Simulation summary

| formula | symmetry | system | method | result |
|---|---|---|---|---|
| Cd3STe2 | P1, No. 1 | P substitutional on Te (site 1 of 4), 1 in 8 | PBEsol | energy of substitution 1.29 eV |
| ScZrRuCo | P4mm | - | MACE-MPA-0 (machine-learned potential) | G_Hill 64.79 GPa; Young's modulus (Voigt–Reuss–Hill average) 168.6 GPa; C11 272.2 GPa; C12 81.43 GPa; C13 75.78 GPa; C33 262.6 GPa |